Computed values

clean amorphous HfO2 after addition of HBr at 10.0 nm⁻², recoil ejection of H3O from the surface, non-covalently held H3O, kicked as one body along the outward surface normal, O depth 1.36 Å from the topmost atom, 1.19 nm² cell, 0 K
functional: r2SCAN
remark: a learned potential made the glass
mean O-H bond length within the group before the kick: 1.01 Å
H-Br distance at its nearest contact with the surface (before the kick): 2.06 Å
total Bader charge of the group before recoil: 0.70 e
QTAIM charge of the kicked O atom prior to the kick: -1.38 e